DFT results

* SrZrO3 (strontium zirconate) (space group Pm-3m), at 5 GPa: DFT (PBEsol) shear modulus (Hill average) 101.8 GPa, Young's modulus (Hill average) 258.1 GPa, elastic constant C11 386.1 GPa, elastic constant C12 85.34 GPa, elastic constant C44 77.97 GPa; vs measured: SrZrO3 (perovskite, Pnma) at ambient pressure: Young's modulus 170 GPa
* HgSeTeZn (space group R3m): PET-OMat-S (machine-learned potential) shear modulus (Hill average) 16.58 GPa, Young's modulus (Hill average) 43.79 GPa, elastic constant C11 63.85 GPa, elastic constant C12 27.88 GPa, elastic constant C13 26.50 GPa, elastic constant C33 78.62 GPa
* CrPtTi2 (space group Fm-3m): PET-OMat-S (machine-learned potential) shear modulus (Hill average) 74.61 GPa, Young's modulus (Hill average) 196.9 GPa, elastic constant C11 293.3 GPa, elastic constant C12 126.6 GPa, elastic constant C44 69.31 GPa, Poisson's ratio (Hill average) 0.320
* GeSi (space group Cm): PET-MAD-S 1.6 (machine-learned potential) shear modulus (Hill average) 47.68 GPa, Young's modulus (Hill average) 118.7 GPa, Poisson's ratio (Hill average) 0.245, Vickers hardness (empirical estimate) 7.200 GPa, longitudinal speed of sound in a polycrystal 6.012 km/s, transverse speed of sound in a polycrystal 3.493 km/s
* AsPZn3 (space group Cmme): PET-MAD-S 1.6 (machine-learned potential) shear modulus (Hill average) 34.58 GPa, Young's modulus (Hill average) 89.60 GPa
* ScSi2NbO8 (space group I-4m2): MACE-MPA-0 (machine-learned potential) shear modulus (Hill average) 86.52 GPa, Young's modulus (Hill average) 226.7 GPa, elastic constant C11 339.4 GPa, elastic constant C12 72.42 GPa, elastic constant C13 140.8 GPa, elastic constant C33 445.3 GPa
* Cd2HgS2Se (space group P3m1): DFT (PBE) shear modulus (Hill average) 15.82 GPa, Young's modulus (Hill average) 42.92 GPa, elastic constant C11 75.82 GPa, elastic constant C12 38.94 GPa, elastic constant C13 34.33 GPa, elastic constant C33 81.93 GPa
* As3La4Sb (space group Pm-3m): AM05 (remark: doubtful) shear modulus (Hill average) 27.04 GPa, Young's modulus (Hill average) 70.80 GPa, elastic constant C11 136.9 GPa, elastic constant C12 24.35 GPa, elastic constant C44 15.75 GPa, Poisson's ratio (Hill average) 0.309
* Mg4SSe3 (space group Pm-3m): optB88-vdW shear modulus (Hill average) 46.02 GPa, Young's modulus (Hill average) 111.1 GPa, elastic constant C11 125.5 GPa, elastic constant C12 32.09 GPa, elastic constant C44 45.56 GPa
* C6PbSi5 (space group P3m1): PET-OMat-S (machine-learned potential) shear modulus (Hill average) 134.3 GPa, Young's modulus (Hill average) 319.9 GPa, elastic constant C11 368.3 GPa, elastic constant C12 77.43 GPa, elastic constant C13 57.83 GPa, elastic constant C33 433.5 GPa
* Hg5S3Se2 (space group R3m): Stillinger-Weber (force field) shear modulus (Hill average) 21.84 GPa, Young's modulus (Hill average) 58.55 GPa, elastic constant C11 92.27 GPa, elastic constant C12 48.19 GPa, elastic constant C13 43.40 GPa, elastic constant C33 96.14 GPa
* Ga3PAsSb (space group Imm2): SevenNet-0 (machine-learned potential) shear modulus (Hill average) 21.98 GPa, Young's modulus (Hill average) 58.21 GPa
* rock-salt indium nitride: DFT (PBE) shear modulus (Hill average) 95.15 GPa, Young's modulus (Hill average) 238.0 GPa, elastic constant C11 251.6 GPa, elastic constant C12 113.0 GPa, elastic constant C44 117.6 GPa, Poisson's ratio (Hill average) 0.251
* InSbSe2Te (space group R3m): SevenNet-0+D3(BJ) (machine-learned potential) shear modulus (Hill average) 5.63 GPa, Young's modulus (Hill average) 16.17 GPa, elastic constant C11 52.98 GPa, elastic constant C12 41.67 GPa, elastic constant C13 35.10 GPa, elastic constant C33 51.80 GPa
* BGa2P3 (space group Cc): PET-OMAD-S (machine-learned potential) shear modulus (Hill average) 63.87 GPa, Young's modulus (Hill average) 158.0 GPa, Poisson's ratio (Hill average) 0.237, Vickers hardness (empirical estimate) 9.644 GPa, longitudinal speed of sound in a polycrystal 6.784 km/s, transverse speed of sound in a polycrystal 3.982 km/s
* Tl2CO (space group P3m1): SevenNet-l3i5 (machine-learned potential) shear modulus (Hill average) 25.22 GPa, Young's modulus (Hill average) 67.36 GPa, elastic constant C11 109.7 GPa, elastic constant C12 58.79 GPa, elastic constant C13 46.10 GPa, elastic constant C33 96.35 GPa
* W4Mo3 (space group C2/m): PET-OMat-S (machine-learned potential) shear modulus (Hill average) 131.7 GPa, Young's modulus (Hill average) 340.6 GPa
* WMo3 (space group P2/m): SevenNet-l3i5 (machine-learned potential) shear modulus (Hill average) 53.67 GPa, Young's modulus (Hill average) 151.3 GPa
* wurtzite AlSb (space group P63mc), at 0.5 GPa: DFT (PBE) shear modulus (Hill average) 28.29 GPa, Young's modulus (Hill average) 71.79 GPa, elastic constant C11 93.45 GPa, elastic constant C12 35.41 GPa, elastic constant C13 25.14 GPa; vs measured: AlSb (F-43m) at ambient pressure: shear modulus 33 GPa (polycrystal, 298 K); AlSb (zincblende, F-43m) at ambient pressure: Young's modulus 79.4 GPa (isotropic polycrystal average)
* In2Zn3 (space group R-3m): PET-OMat-S (machine-learned potential) shear modulus (Hill average) 13.03 GPa, Young's modulus (Hill average) 35.32 GPa, elastic constant C11 78.35 GPa, elastic constant C12 36.34 GPa, elastic constant C13 30.56 GPa, elastic constant C33 40.95 GPa
* Al2Bi3In (space group P3m1), on the lattice of InAl2Sb3: DFT (PBEsol) (remark: doubtful: the k-mesh, or the interpolation on it, may be too coarse) shear modulus (Hill average) 6.61 GPa, Young's modulus (Hill average) 19.13 GPa, elastic constant C11 69.48 GPa, elastic constant C12 67.33 GPa, Poisson's ratio (Hill average) 0.447
* MoO12W3 (space group P4/mmm): PET-MAD-S 1.6 (machine-learned potential) shear modulus (Hill average) 116.7 GPa, Young's modulus (Hill average) 297.2 GPa, elastic constant C11 566.5 GPa, elastic constant C12 44.07 GPa, elastic constant C13 44.84 GPa, elastic constant C33 564.9 GPa
* ScGaAl2N4 (space group P-42m): SevenNet-0+D3(BJ) (machine-learned potential) shear modulus (Hill average) 72.51 GPa, Young's modulus (Hill average) 192.2 GPa, elastic constant C11 234.1 GPa, elastic constant C12 155.1 GPa, elastic constant C13 156.0 GPa, elastic constant C33 244.8 GPa
* MgO (space group Fm-3m): DFT (PBEsol) shear modulus (Hill average) 124.9 GPa, Young's modulus (Hill average) 296.5 GPa, elastic constant C11 292.0 GPa, elastic constant C12 90.39 GPa, elastic constant C44 144.2 GPa; vs measured: shear modulus 129 GPa, Young's modulus 310 GPa (NaCl type, polycrystal), C11 286 GPa (periclase, single crystal, 298 K), C12 95.36 GPa (single crystal, 298 K), C44 156.13 GPa (single crystal, 298 K)
* AlFeLa2O6 (space group Fm-3m): MACE-MPA-0 (machine-learned potential) shear modulus (Hill average) 97.79 GPa, Young's modulus (Hill average) 244.5 GPa, elastic constant C11 279.6 GPa, elastic constant C12 104.8 GPa, elastic constant C44 105.4 GPa
* Ga2SeTe (space group P-6m2): PBE+D3(BJ) shear modulus (Hill average) 17.79 GPa, Young's modulus (Hill average) 44.41 GPa, elastic constant C11 80.72 GPa, elastic constant C12 21.23 GPa, elastic constant C13 10.93 GPa
* AuBrClNa (space group R3m): MACE-MPA-0 (machine-learned potential) shear modulus (Hill average) 3.84 GPa, Young's modulus (Hill average) 10.91 GPa, elastic constant C11 48.47 GPa, elastic constant C12 39.81 GPa, elastic constant C13 11.08 GPa, elastic constant C33 21.16 GPa
* CoRuSi2 (space group P4mm): PET-OMat-S (machine-learned potential) shear modulus (Hill average) 74.98 GPa, Young's modulus (Hill average) 199.7 GPa, Poisson's ratio (Hill average) 0.332, longitudinal speed of sound in a polycrystal 6.419 km/s, transverse speed of sound in a polycrystal 3.219 km/s, elastic Debye temperature 464.4 K
* AlAs2In2Sb (space group P3m1): SevenNet-0 (machine-learned potential) shear modulus (Hill average) 16.12 GPa, Young's modulus (Hill average) 43.31 GPa, elastic constant C11 68.57 GPa, elastic constant C12 33.80 GPa, elastic constant C13 33.43 GPa, elastic constant C33 78.08 GPa
* B1 barium sulfide: DFT (PBEsol) shear modulus (Hill average) 25.99 GPa, Young's modulus (Hill average) 65.73 GPa, elastic constant C11 104.2 GPa, elastic constant C12 17.70 GPa, elastic constant C44 18.24 GPa
* C5Si4Ta (space group R3m): PET-OMat-S (machine-learned potential) shear modulus (Hill average) 112.2 GPa, Young's modulus (Hill average) 283.7 GPa, elastic constant C11 409.3 GPa, elastic constant C12 103.0 GPa, elastic constant C13 79.90 GPa, elastic constant C33 464.7 GPa
* AlAs5Ga7P3 (space group Cm): PET-OMAD-S (machine-learned potential) shear modulus (Hill average) 39.33 GPa, Young's modulus (Hill average) 99.35 GPa, Poisson's ratio (Hill average) 0.263, Vickers hardness (empirical estimate) 5.939 GPa, longitudinal speed of sound in a polycrystal 5.104 km/s, transverse speed of sound in a polycrystal 2.895 km/s